Computed values

Calculations on B2InP3 (space group Imm2) with PBE (remark: doubtful: the gap is so narrow that the bands may be crossed or inverted) yield a calculated minimum vertical band gap of 0.126 eV.

With vdW-DF2, we obtain for Mg4PbSe5 (space group Imm2) (at the lattice parameters of PbCd4Se5) (remark: doubtful) a conduction-band effective mass of 0.82 m0.